crystal, system, theory, remark, result
SiO2 on Si(001) with 1.5% biaxial tension, Si atom (bonded to 2 O at 1.62 to 1.66 Å and 2 Si at 2.37 to 2.42 Å; 3.8 Å from the defect's centre; 2.1 Å into the Si from the interface) at a Si vacancy (charge -1; spin moment 1 μB; 2.1 Å into the Si from the interface) in a stack, r²SCAN ΔSCF on HSE06 geometries, atoms' shifts narrowly missed their lab check; one small model of the interface; the mean of any spin-split line; atoms move off their sites; the frozen core made Si's shifts 12% too large in test molecules, defect-induced shift in the Si 2p binding energy of the same atom 0.52 eV
SiO2/4H-SiC(11-20), Si atom (bonded to 3 O at 1.62 to 1.65 Å and 1 Si at 2.49 Å; 1.3 Å from the defect's centre; 3.8 Å into the amorphous SiO2 from the interface) at an O vacancy (charge 0; 3.9 Å into the amorphous SiO2 from the interface) in a stack, HSE06 ΔSCF, atoms' shifts narrowly missed their lab check; one small model of the interface; the frozen core made Si's shifts 12% too large in test molecules; includes this model's interface dipole, Si 2p BE shift (reference: mean peak position inside defect-free 4H-SiC) 2.13 eV